[r2SCAN+D3(BJ)-ATM] NbMoC2 (space group P-6): energy relative to the P-62m order = 0.588 meV/atom